Computed values

Crystal, Symmetry, Case, Method, Remark, k (589 nm)
Ag4C4N4Te3S, "Pm, monoclinic", under biaxial strain of +4.5% in the (001) plane, DFT (PBEsol), doubtful, 0.154